Computed values

* SbAlF6 in R-3: HSE06 (remark: without LO-TO splitting) highest Γ-point phonon frequency 616 cm-1